DFT results

r2SCAN predicts that rhombohedral YbBO3 (space group R-3c, no. 167) has a lead of the best altermagnetic order over the best other of -0.8 meV per magnetic atom.
r2SCAN gives monoclinic Zr2Mn2Y2CaNaO12 (space group Cc, no. 9) a lead of the best altermagnetic order over the best other of -31.6 meV per magnetic atom.
r2SCAN+U+rVV10 predicts that tetragonal CuO (space group P42/mmc, no. 131) has a lead of the best altermagnetic order over the best other of -5.1 meV per magnetic atom.
r2SCAN gives tetragonal Fe2SiO4 (space group I-42d, no. 122) a lead of the best altermagnetic order over the best other of -3.4 meV per magnetic atom.
r2SCAN predicts that ScMnNi (space group Imma) has a lead of the best altermagnetic order over the best other of -70.4 meV per magnetic atom.
r2SCAN+U gives tetragonal Cu2O4Se (space group P41, no. 76) a lead of the best altermagnetic order over the best other of 1.1 meV per magnetic atom, a mean altermagnetic splitting of 0.072 eV and a largest altermagnetic splitting of 0.30 eV.
r2SCAN predicts that hexagonal CrAuS2 (space group P63/mmc, no. 194) has a lead of the best altermagnetic order over the best other of 3.7 meV per magnetic atom.
r2SCAN+U predicts that VO (space group P42/mmc) has a lead of the best altermagnetic order over the best other of -91.7 meV per magnetic atom.
r2SCAN gives monoclinic AlFe (space group P21/m, no. 11) a lead of the best altermagnetic order over the best other of -207.2 meV per magnetic atom.
r2SCAN gives monoclinic MnCe2Se4 (space group P21, no. 4) a lead of the best altermagnetic order over the best other of 0.0 meV per magnetic atom.
r2SCAN gives tetragonal TcCrO4 (space group I41md, no. 109) a lead of the best altermagnetic order over the best other of -47.5 meV per magnetic atom.
r2SCAN gives orthorhombic RuZrO4 (space group P21212, no. 18) a lead of the best altermagnetic order over the best other of -85.6 meV per magnetic atom.
r2SCAN+U+rVV10 predicts that rhombohedral MoBr3 (space group R-3c, no. 167) has a lead of the best altermagnetic order over the best other of -14.3 meV per magnetic atom.
r2SCAN+U predicts that monoclinic V2Ni2O7 (space group P21/c, no. 14) has a lead of the best altermagnetic order over the best other of -0.8 meV per magnetic atom.
r2SCAN+U predicts that orthorhombic Ni3O4 (space group Cmmm, no. 65) has a lead of the best altermagnetic order over the best other of -1.9 meV per magnetic atom.
r2SCAN+U gives monoclinic Co4Fe8V3O30P3 (space group C2, no. 5) a lead of the best altermagnetic order over the best other of 10.0 meV per magnetic atom, a mean altermagnetic splitting of 0.166 eV and a largest altermagnetic splitting of 0.51 eV.
r2SCAN+U predicts that monoclinic IrNiLa2O6 (space group P21/c, no. 14) has a lead of the best altermagnetic order over the best other of -4.5 meV per magnetic atom.
r2SCAN+U predicts that rutile MoO2 has a lead of the best altermagnetic order over the best other of -178.8 meV per magnetic atom.
r2SCAN gives tetragonal Pd2Mn2B (space group P4/mmm, no. 123) a lead of the best altermagnetic order over the best other of -153.8 meV per magnetic atom.
r2SCAN gives tetragonal Sr2N2S (space group P42/mmc, no. 131) a lead of the best altermagnetic order over the best other of -8.0 meV per magnetic atom.
r2SCAN+U predicts that Ni6FeO7 (space group P63/mmc) has a lead of the best altermagnetic order over the best other of -49.7 meV per magnetic atom.
r2SCAN+U gives tetragonal InFeCeCl6 (space group P42nm, no. 102) a lead of the best altermagnetic order over the best other of -0.3 meV per magnetic atom.
r2SCAN+U predicts that SrCoAs2O7 (space group P21/c) has a lead of the best altermagnetic order over the best other of -0.1 meV per magnetic atom.
r2SCAN+U predicts that triclinic Cr4Li3O8 (space group P1, no. 1) has a lead of the best altermagnetic order over the best other of -3.5 meV per magnetic atom.
r2SCAN+U gives Cr2Br3Cl3 (space group R32) a lead of the best altermagnetic order over the best other of -21.6 meV per magnetic atom.
r2SCAN+U predicts that orthorhombic MoFe2O6 (space group Pbcn, no. 60) has a lead of the best altermagnetic order over the best other of -0.4 meV per magnetic atom.
r2SCAN predicts that AlOsO4 (space group P-421m) has a lead of the best altermagnetic order over the best other of -3.2 meV per magnetic atom.
r2SCAN predicts that tetragonal CuNiFe2Er2Tb2C4 (space group P-4m2, no. 115) has a lead of the best altermagnetic order over the best other of -54.7 meV per magnetic atom.
r2SCAN+U gives monoclinic MoV2O5 (space group C2/c, no. 15) a lead of the best altermagnetic order over the best other of -19.2 meV per magnetic atom.
r2SCAN+U predicts that monoclinic V2NiO5 (space group C2/c, no. 15) has a lead of the best altermagnetic order over the best other of -11.4 meV per magnetic atom.
r2SCAN gives delta-Gd2Si2O7 (space group Pnma, no. 62) a lead of the best altermagnetic order over the best other of -0.2 meV per magnetic atom.
r2SCAN predicts that orthorhombic Ni3Co (space group Pmma, no. 51) has a lead of the best altermagnetic order over the best other of -78.9 meV per magnetic atom.